Relaxed structures from a DFT study of the Ti-terminated rock-salt TiN(111) / Al-terminated θ-CuAl2(110) junction

They can include metastable forms and reference structures, such as a clean host or a free molecule. Learned potentials proposed many of the starting structures, and made any amorphous part.

The stack (Al70Cu42N76Ti95, net moment 20.4 μB), relaxed in r2SCAN under constraints:
283
Lattice="12.9287 0 0 -6.5787 11.2119 0 0 0 35" pbc="T T F"
Ti 0.004 0.017 6.5
Ti 7.823 0.607 6.5
Ti 2.714 1.197 6.5
Ti 10.533 1.788 6.5
Ti 5.423 2.378 6.5
Ti 0.314 2.968 6.5
Ti 8.133 3.558 6.5
Ti 3.024 4.148 6.5
Ti -2.086 4.738 6.5
Ti 5.733 5.328 6.5
Ti 0.624 5.918 6.5
Ti 8.443 6.508 6.5
Ti 3.334 7.098 6.5
Ti -1.776 7.689 6.5
Ti 6.044 8.279 6.5
Ti 0.934 8.869 6.5
Ti -4.175 9.459 6.5
Ti 3.644 10.049 6.5
Ti -1.465 10.639 6.5
N 9.526 0.409 7.728
N 4.416 0.999 7.728
N -0.693 1.589 7.728
N 7.126 2.179 7.728
N 2.017 2.769 7.728
N 9.836 3.359 7.728
N 4.726 3.949 7.728
N -0.383 4.539 7.728
N 7.436 5.13 7.728
N 2.327 5.72 7.728
N -2.783 6.31 7.728
N 5.037 6.9 7.728
N -0.073 7.49 7.728
N 7.746 8.08 7.728
N 2.637 8.67 7.728
N -2.473 9.26 7.728
N 5.347 9.85 7.728
N 0.237 10.44 7.728
N -4.872 11.03 7.728
Ti 11.228 0.21 8.957
Ti 6.119 0.8 8.957
Ti 1.01 1.39 8.957
Ti 8.829 1.98 8.957
Ti 3.719 2.571 8.957
Ti -1.39 3.161 8.957
Ti 6.429 3.751 8.957
Ti 1.32 4.341 8.957
Ti 9.139 4.931 8.957
Ti 4.03 5.521 8.957
Ti -1.08 6.111 8.957
Ti 6.739 6.701 8.957
Ti 1.63 7.291 8.957
Ti -3.48 7.881 8.957
Ti 4.34 8.471 8.957
Ti -0.77 9.062 8.957
Ti 7.049 9.652 8.957
Ti 1.94 10.242 8.957
Ti -3.169 10.832 8.957
N 0.003 0.012 10.185
N 7.822 0.602 10.185
N 2.712 1.192 10.185
N 10.532 1.782 10.185
N 5.422 2.372 10.185
N 0.313 2.962 10.185
N 8.132 3.552 10.185
N 3.022 4.142 10.185
N -2.087 4.732 10.185
N 5.732 5.322 10.185
N 0.623 5.912 10.185
N 8.442 6.503 10.185
N 3.333 7.093 10.185
N -1.777 7.683 10.185
N 6.042 8.273 10.185
N 0.933 8.863 10.185
N -4.177 9.453 10.185
N 3.643 10.043 10.185
N -1.467 10.633 10.185
Ti 9.523 0.408 11.421
Ti 4.418 1.001 11.421
Ti -0.694 1.589 11.417
Ti 7.128 2.174 11.426
Ti 2.01 2.768 11.436
Ti 9.832 3.351 11.44
Ti 4.727 3.936 11.421
Ti -0.384 4.53 11.42
Ti 7.435 5.126 11.426
Ti 2.326 5.712 11.423
Ti -2.785 6.297 11.42
Ti 5.031 6.888 11.42
Ti -0.083 7.483 11.423
Ti 7.742 8.073 11.418
Ti 2.637 8.665 11.414
Ti -2.471 9.259 11.424
Ti 5.35 9.849 11.435
Ti 0.24 10.429 11.426
Ti -4.872 11.021 11.415
N 6.123 0.795 12.648
N 1.623 7.279 12.643
N -3.487 7.876 12.645
N 4.337 8.458 12.647
N -0.772 9.056 12.647
N 1.945 10.232 12.648
N -3.165 10.832 12.646
N 11.227 0.207 12.655
N 1.005 1.386 12.655
N 8.83 1.985 12.66
N 3.724 2.569 12.655
N -1.391 3.157 12.661
N 6.437 3.747 12.658
N 1.322 4.33 12.659
N 9.132 4.929 12.662
N 4.028 5.505 12.651
N -1.088 6.103 12.65
N 6.732 6.696 12.652
N 7.043 9.647 12.653
Ti 0.007 0.01 13.894
Ti 7.849 0.617 13.88
Ti 2.73 1.195 13.89
Ti 10.529 1.765 13.905
Ti 5.42 2.373 13.903
Ti 0.303 2.972 13.913
Ti 8.149 3.552 13.941
Ti 3.023 4.12 13.927
Ti -2.103 4.732 13.907
Ti 5.73 5.316 13.902
Ti 0.616 5.87 13.888
Ti 8.431 6.489 13.905
Ti 3.336 7.087 13.894
Ti -1.771 7.707 13.9
Ti 6.031 8.274 13.918
Ti 0.908 8.848 13.892
Ti -4.203 9.464 13.875
Ti 3.643 10.021 13.894
Ti -1.447 10.612 13.899
N 9.538 0.398 15.144
N 4.433 0.999 15.118
N -0.709 1.579 15.133
N 7.159 2.171 15.13
N 4.726 3.919 15.149
N 7.435 5.125 15.131
N 2.312 5.683 15.098
N -2.81 6.316 15.106
N 5.029 6.89 15.138
N -0.098 7.491 15.126
N 7.714 8.086 15.117
N 2.626 8.622 15.098
N -2.452 9.258 15.12
N 5.352 9.816 15.134
N 0.24 10.406 15.115
N -4.86 11.035 15.112
N 2.031 2.776 15.17
N 9.807 3.354 15.188
N -0.385 4.525 15.151
Ti 6.158 0.776 16.192
Ti 1.013 1.388 16.212
Ti 4.016 5.497 16.219
Ti -1.119 6.11 16.192
Ti 1.59 7.249 16.198
Ti -3.513 7.919 16.178
Ti 1.969 10.182 16.168
Ti -3.133 10.837 16.198
Ti 11.247 0.164 16.256
Ti -1.42 3.165 16.251
Ti 6.444 3.728 16.251
Ti 6.726 6.716 16.274
Ti 4.277 8.421 16.332
Ti 7.102 9.68 16.316
Ti 8.827 1.912 16.396
Ti 3.747 2.528 16.388
Ti 1.29 4.369 16.384
Ti 9.121 4.986 16.397
Ti -0.776 9.048 16.538
Al -2.297 7.201 18.34
Al 0.822 10.962 18.341
Cu 4.976 0.107 18.449
Al 2.443 0.841 18.405
Cu 0.305 2.518 18.43
Al 2.619 6.079 18.427
Al 5.738 8.998 18.415
Cu 12.727 0.171 18.53
Al 10.895 1.834 18.457
Cu 6.768 2.209 18.513
Cu 4.745 4.363 18.462
Cu -1.741 4.7 18.491
Al 7.066 5.031 18.497
Cu 0.096 6.744 18.462
Cu 1.632 8.643 18.467
Cu -3.196 9.476 18.482
Cu 3.455 10.475 18.527
Cu 8.98 3.441 18.639
Cu 2.527 3.461 18.577
Cu 5.23 6.678 18.596
Cu 7.981 7.596 18.562
Al 4.48 2.275 19.517
Al 0.557 4.588 19.533
Al -0.751 9.068 19.519
Al 3.682 8.169 19.726
Al -5.22 9.971 19.739
Al 9.162 5.625 19.818
Al 8.844 1.276 19.855
Al 6.356 0.663 20.679
Al -1.301 6.236 20.683
Al 1.305 7.074 20.71
Al 4.934 10.279 20.745
Al -2.824 11.019 20.704
Al -0.559 1.617 20.785
Al 2.056 2.165 20.811
Al 7.517 3.414 20.837
Al 10.491 3.489 20.821
Al 2.997 4.727 20.819
Al 5.625 5.263 20.816
Al 6.494 7.823 20.767
Al -3.374 8.216 20.783
Al 1.842 9.893 20.783
Al 4.818 2.656 22.169
Al 0.245 4.231 22.179
Al -0.757 9.049 22.158
Al 8.492 5.844 22.348
Al 3.878 7.43 22.277
Al -5.389 10.663 22.288
Al 9.505 1.039 22.367
Cu 5.316 0.234 22.886
Cu 11.806 0.243 22.886
Cu 0.72 1.838 22.902
Cu 7.134 1.848 22.862
Cu 2.532 3.438 22.946
Cu 9.001 3.444 22.918
Cu -2.066 5.041 22.865
Cu 4.339 5.045 22.909
Cu 6.189 6.64 22.896
Cu -0.248 6.656 22.886
Cu 8.019 8.244 22.869
Cu 1.555 8.274 22.879
Cu -3.065 9.824 22.879
Cu 3.401 9.849 22.862
Al 3.02 1.04 23.65
Al 11.315 2.641 23.65
Al 6.681 4.243 23.65
Al 2.047 5.845 23.65
Al -2.587 7.446 23.65
Al 5.708 9.048 23.65
Al 1.075 10.65 23.65
Al 10.378 0.018 25.004
Al 0.295 0.459 25.004
Al 5.744 1.62 25.004
Al 8.59 2.061 25.004
Al 1.11 3.222 25.004
Al 3.957 3.663 25.004
Al 9.405 4.824 25.004
Al -0.677 5.264 25.004
Al 4.771 6.425 25.004
Al 7.618 6.866 25.004
Al 0.138 8.027 25.004
Al 2.984 8.468 25.004
Al -4.496 9.629 25.004
Al -1.65 10.069 25.004
Al 3.02 1.04 26.358
Al 11.315 2.641 26.358
Al 6.681 4.243 26.358
Al 2.047 5.845 26.358
Al -2.587 7.446 26.358
Al 5.708 9.048 26.358
Al 1.075 10.65 26.358
Cu 5.336 0.239 27.112
Cu 11.801 0.239 27.112
Cu 0.703 1.841 27.112
Cu 7.167 1.841 27.112
Cu 2.533 3.442 27.112
Cu 8.998 3.442 27.112
Cu -2.1 5.044 27.112
Cu 4.364 5.044 27.112
Cu -0.27 6.646 27.112
Cu 6.195 6.646 27.112
Cu 1.561 8.247 27.112
Cu 8.025 8.247 27.112
Cu -3.073 9.849 27.112
Cu 3.391 9.849 27.112
Al 9.484 1.04 27.866
Al 4.85 2.641 27.866
Al 0.216 4.243 27.866
Al 8.511 5.845 27.866
Al 3.878 7.446 27.866
Al -0.756 9.048 27.866
Al -5.39 10.65 27.866

One of the parted halves (Al70Cu42), relaxed in r2SCAN with the first 49 atoms held:
112
Lattice="12.9287 0 0 -6.5787 11.2119 0 0 0 35" pbc="T T F"
Al 3.02 1.04 23.65
Al 11.315 2.641 23.65
Al 6.681 4.243 23.65
Al 2.047 5.845 23.65
Al -2.587 7.446 23.65
Al 5.708 9.048 23.65
Al 1.075 10.65 23.65
Al 10.378 0.018 25.004
Al 0.295 0.459 25.004
Al 5.744 1.62 25.004
Al 8.59 2.061 25.004
Al 1.11 3.222 25.004
Al 3.957 3.663 25.004
Al 9.405 4.824 25.004
Al -0.677 5.264 25.004
Al 4.771 6.425 25.004
Al 7.618 6.866 25.004
Al 0.138 8.027 25.004
Al 2.984 8.468 25.004
Al -4.496 9.629 25.004
Al -1.65 10.069 25.004
Al 3.02 1.04 26.358
Al 11.315 2.641 26.358
Al 6.681 4.243 26.358
Al 2.047 5.845 26.358
Al -2.587 7.446 26.358
Al 5.708 9.048 26.358
Al 1.075 10.65 26.358
Cu 5.336 0.239 27.112
Cu 11.801 0.239 27.112
Cu 0.703 1.841 27.112
Cu 7.167 1.841 27.112
Cu 2.533 3.442 27.112
Cu 8.998 3.442 27.112
Cu -2.1 5.044 27.112
Cu 4.364 5.044 27.112
Cu -0.27 6.646 27.112
Cu 6.195 6.646 27.112
Cu 1.561 8.247 27.112
Cu 8.025 8.247 27.112
Cu -3.073 9.849 27.112
Cu 3.391 9.849 27.112
Al 9.484 1.04 27.866
Al 4.85 2.641 27.866
Al 0.216 4.243 27.866
Al 8.511 5.845 27.866
Al 3.878 7.446 27.866
Al -0.756 9.048 27.866
Al -5.39 10.65 27.866
Al 3.019 1.04 18.311
Al 11.314 2.642 18.312
Al 6.681 4.243 18.312
Al 2.047 5.845 18.311
Al -2.587 7.447 18.311
Al 5.708 9.049 18.311
Al 1.074 10.65 18.311
Cu 5.336 0.239 18.753
Cu 11.8 0.239 18.754
Cu 0.702 1.841 18.753
Cu 7.167 1.841 18.754
Cu 2.533 3.443 18.754
Cu 8.997 3.443 18.753
Cu -2.101 5.044 18.754
Cu 4.364 5.044 18.753
Cu -0.27 6.646 18.753
Cu 6.194 6.646 18.754
Cu 1.561 8.248 18.755
Cu 8.025 8.248 18.753
Cu -3.073 9.849 18.755
Cu 3.391 9.849 18.753
Al 9.484 1.04 19.402
Al 4.85 2.642 19.402
Al 0.216 4.243 19.402
Al 8.511 5.845 19.402
Al 3.877 7.447 19.402
Al -0.756 9.048 19.402
Al -5.39 10.65 19.402
Al 3.929 0.004 20.843
Al 6.743 0.475 20.843
Al -0.705 1.605 20.843
Al 2.11 2.076 20.843
Al 7.59 3.207 20.843
Al 10.405 3.678 20.843
Al 2.956 4.808 20.843
Al 5.771 5.28 20.843
Al -1.677 6.41 20.843
Al 1.138 6.881 20.843
Al 6.618 8.012 20.843
Al -3.496 8.483 20.843
Al 1.984 9.614 20.843
Al 4.799 10.085 20.843
Al 9.484 1.04 22.15
Al 4.85 2.641 22.15
Al 0.217 4.243 22.15
Al 8.511 5.845 22.15
Al 3.878 7.447 22.15
Al -0.756 9.048 22.15
Al -5.39 10.65 22.15
Cu 5.336 0.239 22.923
Cu 11.801 0.239 22.921
Cu 0.703 1.841 22.923
Cu 7.167 1.841 22.922
Cu 2.533 3.442 22.922
Cu 8.998 3.442 22.923
Cu -2.1 5.044 22.921
Cu 4.364 5.044 22.923
Cu -0.27 6.646 22.923
Cu 6.195 6.646 22.922
Cu 1.561 8.247 22.921
Cu 8.025 8.247 22.923
Cu -3.073 9.849 22.921
Cu 3.391 9.849 22.923
